crystal	case	method	remark	result
F-43m BAs with [Si_B] = 1.1×10²¹ cm⁻³ (3.12% of B sites)	periodic array of neutral dopants, at the undoped r2SCAN lattice, no spin-orbit coupling	TASK on r²SCAN geometries	not checked against measurements	electron–dopant scattering potential (rms matrix element × cell volume) for states 0.66 Å⁻¹ apart and 0.01 eV from the band edge 22 eV Å³
SnO2 (P42/mnm) with Br on 1.04% of the O sites (5.7×10²⁰ cm⁻³)	periodic array of neutral dopants, at the undoped r2SCAN lattice, site symmetry mm2, no spin-orbit coupling	LAK on r²SCAN geometries	not checked against measurements; another form is close in energy, and other methods may prefer it	electron–dopant scattering potential (rms matrix element × cell volume) for states 0.57 Å⁻¹ apart and 1.07 eV from the band edge 78 eV Å³
tetragonal SnO2 (P42/mnm) doped with 5.7×10²⁰ cm⁻³ P (2.08% of the Sn sites)	periodic array of neutral dopants, at the undoped r2SCAN lattice, no spin-orbit coupling	r²SCAN	not checked against measurements	electron–dopant scattering potential (rms matrix element × cell volume) for states 0.57 Å⁻¹ apart and 1.07 eV from the band edge 36 eV Å³
InSb (F-43m) with P on 3.12% of the Sb sites (4.5×10²⁰ cm⁻³)	periodic array of neutral dopants, at the undoped r2SCAN+rVV10 lattice, no spin-orbit coupling	LAK on r²SCAN geometries	not checked against measurements	electron–dopant scattering potential (rms matrix element × cell volume) for states 0.83 Å⁻¹ apart and 0.74 eV from the band edge 130 eV Å³
BP (F-43m) with Ge on 6.25% of the B sites (2.7×10²¹ cm⁻³)	periodic array of neutral dopants, at the undoped r2SCAN lattice, no spin-orbit coupling	r²SCAN	not checked against measurements	electron–dopant scattering potential (rms matrix element × cell volume) for states 1.39 Å⁻¹ apart and 0.10 eV from the band edge 80 eV Å³
F-43m AlAs with [Se_As] = 1.4×10²¹ cm⁻³ (6.25% of As sites)	periodic array of neutral dopants, at the undoped r2SCAN lattice, no spin-orbit coupling	TASK on r²SCAN geometries	not checked against measurements	electron–dopant scattering potential (rms matrix element × cell volume) for states 1.11 Å⁻¹ apart and 0.00 eV from the band edge 59 eV Å³
MgZnO2, Pmc2₁ phase, with 6.25% of Mg replaced by In (1.3 × 10^21 cm^-3)	ordered alloy, periodic array of neutral dopants, at the undoped r2SCAN lattice, no spin-orbit coupling	LAK on r²SCAN geometries	not checked against measurements	electron–dopant scattering potential (rms matrix element × cell volume) for states 0.74 Å⁻¹ apart and 1.26 eV from the band edge 190 eV Å³